Compound; System; Functional; Remark; Result
otherwise H-terminated Si(001)-(2×1); reaction SiH2Cl2(g) → SiH2Cl* + Cl* (dissociative adsorption) at neighbouring atoms of two dimers in one row (bare Si and bare Si), surface cell area 2.36 nm²; transition-state theory on rev-vdW-DF2//r²SCAN+rVV10; r2SCAN+rVV10 missed its lab check on barriers; "log10 of the reaction rate per free site in s⁻¹ from the gas at 1 Torr and 400 °C 2.7; log10 of the reaction rate per free site in s⁻¹ from the gas at 1 Torr and 600 °C 2.5; log10 of the reaction rate per free site in s⁻¹ from the gas at 1 Torr and 800 °C 2.4; log10 of the reaction rate per free site in s⁻¹ from the gas at 1 Torr and 1000 °C 2.4; common logarithm of the rate constant in s⁻¹ for the adsorbed reactant to cross the barrier at 400 °C 10.9; common logarithm of the rate constant in s⁻¹ for the adsorbed reactant to cross the barrier at 600 °C 11.1"
amorphous SiO2 with 4.1 F per nm²; "etch step (*O)2SiF2 + Cl(g) → (*O)SiClF2 + *O• (Cl• breaking the Si-O back bond, from the Si side; once the site has reacted with 1 HF), at a site where one Si atom starts bonded to F at 1.56, F at 1.57, O at 1.60, O at 1.60 Å, 1.45 nm² cell"; transition-state theory on ωB97M-V//r²SCAN+rVV10; "r2SCAN+rVV10 missed its lab check on barriers; one patch of a glass that a learned potential made; one site of one small amorphous model; semilocal DFT tends to lower or remove radicals' barriers; the surface is metastable, as it has a lower form; without the halogen atom's spin-orbit coupling"; "log10 of the reaction rate per free site (s⁻¹) from the gas at 1 Torr and 25 °C -16.9; log10 of the reaction rate per free site (s⁻¹) from the gas at 1 Torr and 250 °C -8.1; log10 of the reaction rate per free site (s⁻¹) from the gas at 1 Torr and 600 °C -3.3"
clean Si0.5Ge0.5(001)-2×1; reaction AsH3(g) → AsH2* + H* (dissociative adsorption) at the two atoms of one dimer (bare Si and bare Si), 2.46 nm² cell; transition-state theory on RPBE//r²SCAN+rVV10; "r2SCAN+rVV10 missed its lab check on barriers; one random arrangement of the alloy"; "log10 of the reaction rate per free site in s⁻¹ from the gas at 1 Torr and 400 °C 0.5; log10 of the reaction rate per free site in s⁻¹ from the gas at 1 Torr and 600 °C 0.9; log10 of the reaction rate per free site in s⁻¹ from the gas at 1 Torr and 800 °C 1.3; log10 of the reaction rate per free site in s⁻¹ from the gas at 1 Torr and 1000 °C 1.6; common logarithm of the rate constant in s⁻¹ for the adsorbed reactant to cross the barrier at 400 °C 8.0; common logarithm of the rate constant in s⁻¹ for the adsorbed reactant to cross the barrier at 600 °C 9.1"